Calculated properties

ordered Sn0.5Si0.5InO3 (I4/m) was studied in DFT-r2SCAN, where its density of states within about 0.2 eV of the Fermi level equals 0.282 states/eV per atom.